Computed values

compound; functional; lattice constant c [Å]; observed
1T-zirconium disulphide; DFT-PBE; 6.767; a = 3.68, c = 5.85 Å (CdI2 type)